Computed values

Within GGA-PBEsol, a Nb_{Zr} center in ZrSe₂ in P2₁/c, #14 (6.25% Nb) (remark: doubtful: the moment doesn't fit the electron count, so bands are partly filled on this k-mesh) is found to have a calculated gap between the highest occupied and lowest unoccupied levels of 0.000 eV. Within GGA-PBE, the (010) surface of Ga3PAs2 in Imm2 (6.0 Å film) is found to have an E_vac − E_VBM of 5.2 eV. Within GGA-PBE, GeSi₂O₆ in C2, #5 is found to have a calculated maximum gap around the Fermi energy of 4.794 eV and a calculated gap between the highest occupied and lowest unoccupied levels of 4.794 eV. W₂SSeTe₂ in P3m1, #156 was studied in r2SCAN+rVV10, where its unit-cell parameter a equals 3.386 Å and its unit-cell parameter c equals 13.56 Å. The (10-10) surface of InGa2P3 in P63mc (3.4 Å film) was studied in HSE06@PBE, where its E_vac − E_VBM equals 5.8 eV. Within GGA-PBEsol, In3As2Sb in P3m1 is found to have a unit-cell parameter a of 4.409 Å, a unit-cell parameter c of 10.81 Å, a density of 5.619 g/cm³, a mean nearest-neighbor separation of 2.665 Å and a minimum distance between any two atoms of 2.631 Å. Within rev-vdW-DF2, VMoSeTe₃ in P3m1, #156 is found to have an electron spin polarization in an energy window around EF of -17.26 % and a largest on-site spin moment of 0.821 Bohr magnetons. Within r²SCAN, AlGa₂InAsN₃ in Cm, #8 is found to have a calculated bandgap energy of 0.0 eV. A Si_{C} center in LaB₅C in P4mm, #99 (1 in 4) was studied in GGA-PBE, where its unit-cell parameter a equals 4.198 Å, its unit-cell parameter c equals 4.108 Å, its average bond length at the dopant site (5 nearest neighbors) equals 1.934 Å and its relative change in mean atomic volume equals 5.593 %. Within optB88-vdW, CuCoCr in Imm2, #44 is found to have a DOS within ~0.2 eV of EF of 0.932 states/eV per atom and an average vF of 2.547 10⁵ m/s. Within BLYP, Ni2CuZn3 in P4/mmm (remark: doubtful: it includes the strain energy of another functional's geometry) is found to have a formation energy per atom of -0.1 eV per atom. Within PET-OMat-S (machine-learned potential), AuAlC2N4 in C2/m is found to have a formation energy per atom of -0.2 eV per atom.